Computed values

Q: What does rVV10 give for Mg₃SnF₂ in #63 (at 1 GPa)?
A: The computed band gap is 0.00 eV.

Task: estimate the HSE06 result for GaSiO3 in P-31m.
Answer: computed band gap 5.41 eV

Q: What does PBE0 give for Si3As4 in P-43m (-4.5% uniaxial strain along [111])?
A: The computed band gap is 1.32 eV.

Q: What does DD-RSH-CAM give for monoclinic benzene (C₆H₆)?
A: The computed band gap is 7.23 eV.